Calculated properties

DFT (r2SCAN) run on cubic diindium trioxide, nearest-neighbor C(O)–F(O) pair, most stable geometry for each charge state (remark: the pair may not be bound; not checked against measurements) finished: minimum eigenvalue of the elastic dipole tensor P(q = +3), electron chemical potential at the VBM (positive for a defect that expands the host) = 9.3 eV, P2 (principal elastic dipole components ordered P1 ≤ P2 ≤ P3, positive = expansive), q = +3, EF = E_VBM = 19.2 eV, highest elastic dipole principal value for the defect with charge +3, Fermi level at the top of the valence band (expansion positive) = 21.9 eV
DFT (r2SCAN) run on low quartz (silicon(IV) oxide), Tc(Si), most stable geometry for each charge state (remark: the supercell may bias an open shell's anisotropy; not checked against measurements) finished: minimum eigenvalue of the elastic dipole tensor P(q = +1), electron chemical potential at the VBM (positive for a defect that expands the host) = -1.0 eV, P2 (principal elastic dipole components ordered P1 ≤ P2 ≤ P3, positive = expansive), q = +1, EF = E_VBM = 1.6 eV, highest elastic dipole principal value for the defect with charge +1, Fermi level at the top of the valence band (expansion positive) = 3.1 eV
DFT (r2SCAN) run on hafnium zirconate (Pc), Au(Hf), ordered alloy, ground-state structure in each charge state (remark: the supercell may bias an open shell's anisotropy; not checked against measurements) finished: lowest eigenvalue of the elastic dipole tensor in charge state 0 (positive for lattice expansion) = -4.3 eV, P2 (q = 0), elastic dipole tensor eigenvalue with P1 ≤ P2 ≤ P3 (positive for expansion) = 2.9 eV, highest principal component of the elastic dipole tensor, P_max (charge state 0, positive for expansion of the host) = 7.3 eV
hybrid DFT (HSE06) run on θ-aluminum(III) oxide, Mg(Al), most stable geometry for each charge state (remark: not checked against measurements) finished: minimum eigenvalue of the elastic dipole tensor P(q = -1), electron chemical potential at the VBM (positive for a defect that expands the host) = 6.0 eV, P2 (principal elastic dipole components ordered P1 ≤ P2 ≤ P3, positive = expansive), q = -1, EF = E_VBM = 6.1 eV, highest elastic dipole principal value for the defect with charge -1, Fermi level at the top of the valence band (expansion positive) = 8.4 eV
hybrid DFT (HSE06) run on monoclinic HfO2 (P21/c), C on O's site next to Si on Hf's site, in its lowest form at each charge (remark: the supercell may bias an open shell's anisotropy; not checked against measurements) finished: minimum eigenvalue of the elastic dipole tensor P(q = +3), electron chemical potential at the VBM (positive for a defect that expands the host) = -3.4 eV, P2 (principal elastic dipole components ordered P1 ≤ P2 ≤ P3, positive = expansive), q = +3, EF = E_VBM = 1.3 eV, highest elastic dipole principal value for the defect with charge +3, Fermi level at the top of the valence band (expansion positive) = 8.5 eV
DD-r2SCAN run on 2H-aluminium nitride, nearest-neighbor C(N)–Si(Al) pair, most stable geometry for each charge state (remark: not checked against measurements) finished: lowest eigenvalue of the elastic dipole tensor in charge state 0 (positive for lattice expansion) = -0.3 eV, P2 (q = 0), elastic dipole tensor eigenvalue with P1 ≤ P2 ≤ P3 (positive for expansion) = 0.1 eV, highest principal component of the elastic dipole tensor, P_max (charge state 0, positive for expansion of the host) = 1.0 eV
hybrid DFT (HSE06) run on 4H-carborundum, nearest-neighbor As(Si)–Hᵢ pair, most stable geometry for each charge state (remark: the pair may not be bound; not checked against measurements) finished: minimum eigenvalue of the elastic dipole tensor P(q = +2), electron chemical potential at the VBM (positive for a defect that expands the host) = 0.8 eV, P2 (principal elastic dipole components ordered P1 ≤ P2 ≤ P3, positive = expansive), q = +2, EF = E_VBM = 5.7 eV, highest elastic dipole principal value for the defect with charge +2, Fermi level at the top of the valence band (expansion positive) = 11.5 eV
hybrid DFT (HSE06) run on monoclinic ZrO2 (P21/c), Nb on Zr's site, in its lowest form at each charge (remark: not checked against measurements) finished: minimum eigenvalue of the elastic dipole tensor P(q = +1), electron chemical potential at the VBM (positive for a defect that expands the host) = -8.6 eV, P2 (principal elastic dipole components ordered P1 ≤ P2 ≤ P3, positive = expansive), q = +1, EF = E_VBM = -5.2 eV, highest elastic dipole principal value for the defect with charge +1, Fermi level at the top of the valence band (expansion positive) = -1.8 eV
hybrid DFT (HSE06) run on hexagonal La2O3 (P-3m1), interstitial O next to interstitial O, in its lowest form at each charge (remark: not checked against measurements) finished: minimum eigenvalue of the elastic dipole tensor P(q = -2), electron chemical potential at the VBM (positive for a defect that expands the host) = 13.5 eV, P2 (principal elastic dipole components ordered P1 ≤ P2 ≤ P3, positive = expansive), q = -2, EF = E_VBM = 21.5 eV, highest elastic dipole principal value for the defect with charge -2, Fermi level at the top of the valence band (expansion positive) = 25.3 eV
DFT (r2SCAN) run on columbium (Im3̄m), Oᵢ, in the lowest-energy configuration along its migration path (remark: the same calculation in PBEsol missed its lab check) finished: P_min, lowest principal value of the elastic dipole tensor Pij (P > 0 for expansion) = 6.0 eV, second-largest principal component of the elastic dipole tensor (positive if the defect expands the lattice) = 6.0 eV, maximum eigenvalue of the elastic dipole tensor Pij (positive = expansive) = 13.4 eV
DD-r2SCAN run on zinc-blende gallium monoarsenide (F4̄3m), nearest-neighbor B(Ga)–O(As) pair, most stable geometry for each charge state finished: minimum eigenvalue of the elastic dipole tensor P(q = -1), electron chemical potential at the VBM (positive for a defect that expands the host) = -23.2 eV, P2 (principal elastic dipole components ordered P1 ≤ P2 ≤ P3, positive = expansive), q = -1, EF = E_VBM = -11.6 eV, highest elastic dipole principal value for the defect with charge -1, Fermi level at the top of the valence band (expansion positive) = -1.6 eV
DFT (PBEsol) run on wurtzite beryllium monoxide (P6₃mc), nearest-neighbor N(O)–Va(O) pair, in the lowest-energy configuration along its migration path (remark: a rival form or path lies close; not checked against measurements) finished: minimum eigenvalue of the elastic dipole tensor P(q = +1), electron chemical potential at the VBM (positive for a defect that expands the host) = 7.4 eV, P2 (principal elastic dipole components ordered P1 ≤ P2 ≤ P3, positive = expansive), q = +1, EF = E_VBM = 7.6 eV, highest elastic dipole principal value for the defect with charge +1, Fermi level at the top of the valence band (expansion positive) = 12.3 eV